First-principles data

| Crystal | Symmetry | Functional | Result |
|---|---|---|---|
| α-MnAs | P63/mmc | r²SCAN + SOC | orbital moment μ_L of Mn for spins parallel to the c axis 0.013 Bohr magnetons; orbital moment μ_L of As for spins parallel to the c axis 0.007 Bohr magnetons; Mn orbital moment for magnetization along the a axis 0.022 Bohr magnetons; As orbital moment for magnetization along the a axis 0.007 Bohr magnetons |
| tetragonal Cr3RhIr4 | I4/mmm | r²SCAN + SOC | orbital moment μ_L of Ir for spins parallel to the c axis 0.054 Bohr magnetons; Ir orbital moment for magnetization along the a axis 0.046 Bohr magnetons |
| orthorhombic MgCrB4 | Immm | r²SCAN + SOC | orbital moment μ_L of Cr with magnetisation parallel to [4 −3 0] -0.017 Bohr magnetons; m_L(Cr) with the spin axis along [1 0.44 0] -0.017 Bohr magnetons |
| tetragonal Sr3Fe2O5Cl2 | I4/mmm | r²SCAN + SOC | orbital moment μ_L of Fe for spins parallel to the c axis 0.018 Bohr magnetons; orbital moment μ_L of Fe with magnetisation parallel to [1 −1 0] 0.018 Bohr magnetons |
| Co4PtIn5 | P4/mmm | r²SCAN + SOC | orbital moment μ_L of Pt for spins parallel to the c axis -0.005 Bohr magnetons |
| tetragonal HfMnPd14 | P4/mmm | r²SCAN + SOC | orbital moment μ_L of Mn for spins parallel to the c axis 0.014 Bohr magnetons; Mn orbital moment for magnetization along the a axis 0.016 Bohr magnetons |
| tetragonal CoIrPt6 | I4/mmm | r²SCAN + SOC | orbital moment μ_L of Co for spins parallel to the c axis 0.049 Bohr magnetons; orbital moment μ_L of Ir for spins parallel to the c axis 0.096 Bohr magnetons; Co orbital moment for magnetization along the a axis 0.033 Bohr magnetons; Ir orbital moment for magnetization along the a axis 0.044 Bohr magnetons |
| MnFe2CoP2 | Pmc21 | r²SCAN + SOC | Mn orbital moment for magnetization along the a axis 0.019 Bohr magnetons; orbital moment μ_L of Mn for spins parallel to the c axis 0.020 Bohr magnetons |
| perovskite CaTcO3 | - | r²SCAN + SOC | orbital moment μ_L of Tc for spins parallel to the c axis -0.038 Bohr magnetons; Tc orbital magnetic moment (spin quantization axis along b) -0.038 Bohr magnetons |
| triclinic Li2CrV(PO4)2(OH)2 | P-1 | r²SCAN + SOC | m_L(Cr) with the spin axis along [−0.92 0.11 1] -0.026 Bohr magnetons; m_L(V) with the spin axis along [−0.92 0.11 1] -0.032 Bohr magnetons; m_L(Cr) with the spin axis along [−0.98 1 −0.50] -0.024 Bohr magnetons; m_L(V) with the spin axis along [−0.98 1 −0.50] -0.035 Bohr magnetons |
| rhombohedral AgCrSe2 | R-3m | r²SCAN + SOC | orbital moment μ_L of Cr for spins parallel to the c axis 0.010 Bohr magnetons; orbital moment μ_L of Se for spins parallel to the c axis 0.006 Bohr magnetons; Cr orbital moment for magnetization along the a axis -0.009 Bohr magnetons |
| cubic SrCaMnWO6 | F-43m | r²SCAN + SOC | orbital moment μ_L of Mn with magnetisation parallel to [1 −1 1] 0.019 Bohr magnetons; orbital moment μ_L of O with magnetisation parallel to [1 −1 1] -0.002 Bohr magnetons; orbital moment μ_L of O with magnetisation parallel to [110] -0.002 Bohr magnetons |
| cubic Cs2KCrH6 | Fm-3m | r²SCAN + SOC | orbital moment μ_L of Cr with magnetisation parallel to [1 1 −1] -0.019 Bohr magnetons; orbital moment μ_L of Cr with magnetisation parallel to [1 −1 0] -0.019 Bohr magnetons |
| MnH2I2 | C2/m | r²SCAN + SOC | Mn orbital magnetic moment (spin quantization axis along b) 0.025 Bohr magnetons; I orbital magnetic moment (spin quantization axis along b) 0.005 Bohr magnetons; m_L(Mn) with the spin axis along [1 0 0.14] 0.025 Bohr magnetons; m_L(I) with the spin axis along [1 0 0.14] 0.005 Bohr magnetons |
| monoclinic NaHf2VF11 | C2/m | r²SCAN + SOC | m_L(V) with the spin axis along [0.06 0 1] -0.034 Bohr magnetons |
| tetragonal CoNi5Rh2 | I4/mmm | r²SCAN + SOC | orbital moment μ_L of Rh for spins parallel to the c axis 0.065 Bohr magnetons; Rh orbital moment for magnetization along the a axis 0.070 Bohr magnetons |
| tetragonal Sc2CoIn | P4/mmm | r²SCAN + SOC | orbital moment μ_L of Sc for spins parallel to the c axis -0.008 Bohr magnetons; orbital moment μ_L of In for spins parallel to the c axis -0.003 Bohr magnetons; In orbital moment for magnetization along the a axis -0.002 Bohr magnetons |
| cubic K2CuFeCl6 | Fm-3m | r²SCAN + SOC | orbital moment μ_L of Fe for spins parallel to the c axis 0.040 Bohr magnetons; Fe orbital moment for magnetization along the a axis 0.038 Bohr magnetons |
| tetragonal Zr2Fe2Ir2GaAl | P-4m2 | r²SCAN + SOC | orbital moment μ_L of Fe for spins parallel to the c axis 0.059 Bohr magnetons; Fe orbital moment for magnetization along the a axis 0.064 Bohr magnetons; Ir orbital moment for magnetization along the a axis 0.009 Bohr magnetons |
| Cr2Pd6Cu | Fmmm | r²SCAN + SOC | Cr orbital magnetic moment (spin quantization axis along b) 0.009 Bohr magnetons; orbital moment μ_L of Cr for spins parallel to the c axis 0.025 Bohr magnetons |
| FePd3Cu2 | Cmmm | r²SCAN + SOC | orbital moment μ_L of Fe for spins parallel to the c axis 0.056 Bohr magnetons; Fe orbital moment for magnetization along the a axis 0.046 Bohr magnetons |
| Co4Ir5 | Immm | r²SCAN + SOC | Co orbital magnetic moment (spin quantization axis along b) 0.069 Bohr magnetons |
| tetragonal Rh2MnSb | - | r²SCAN + SOC | orbital moment μ_L of Rh for spins parallel to the c axis 0.012 Bohr magnetons; orbital moment μ_L of Mn for spins parallel to the c axis 0.028 Bohr magnetons; Rh orbital moment for magnetization along the a axis 0.004 Bohr magnetons; Mn orbital moment for magnetization along the a axis 0.021 Bohr magnetons |
| monoclinic Sc3FeAg | P2_1/m | r²SCAN + SOC | Fe orbital magnetic moment (spin quantization axis along b) 0.042 Bohr magnetons; Ag orbital magnetic moment (spin quantization axis along b) 0.004 Bohr magnetons; m_L(Fe) with the spin axis along [1 0 −0.42] 0.044 Bohr magnetons; m_L(Ag) with the spin axis along [1 0 −0.42] 0.002 Bohr magnetons |
| hexagonal Sc6FeSb2 | P-62m | r²SCAN + SOC | orbital moment μ_L of Fe for spins parallel to the c axis 0.043 Bohr magnetons; Fe orbital moment for magnetization along the a axis 0.043 Bohr magnetons |
| orthorhombic TiAl | Pmma | r²SCAN + SOC | orbital moment μ_L of Ti for spins parallel to the c axis -0.011 Bohr magnetons |
| monoclinic EuB2H6 | C2/m | r²SCAN + SOC | m_L(Eu) with the spin axis along [0.47 0 1] -0.008 Bohr magnetons; m_L(Eu) with the spin axis along [1 0 0.01] -0.004 Bohr magnetons |
| hexagonal CoRu3 | P6_3/mmc | r²SCAN + SOC | orbital moment μ_L of Ru for spins parallel to the c axis 0.002 Bohr magnetons; orbital moment μ_L of Ru with magnetisation parallel to [210] 0.000 Bohr magnetons |
| tetragonal CrRhIr | I4mm | r²SCAN + SOC | orbital moment μ_L of Ir with magnetisation parallel to [1 −1 0] 0.007 Bohr magnetons; orbital moment μ_L of Ir with magnetisation parallel to [110] 0.037 Bohr magnetons |
| trigonal Ni2RuRh2 | P-3m1 | r²SCAN + SOC | orbital moment μ_L of Rh for spins parallel to the c axis 0.015 Bohr magnetons; Rh orbital moment for magnetization along the a axis 0.019 Bohr magnetons |
| MnNi5S | P4/mmm | r²SCAN + SOC | orbital moment μ_L of Mn for spins parallel to the c axis 0.014 Bohr magnetons; Mn orbital moment for magnetization along the a axis 0.015 Bohr magnetons |
| monoclinic Cu2MnSnTe2Se2 | C2 | r²SCAN + SOC | m_L(Mn) with the spin axis along [0.68 0 1] 0.021 Bohr magnetons; Mn orbital magnetic moment (spin quantization axis along b) 0.017 Bohr magnetons |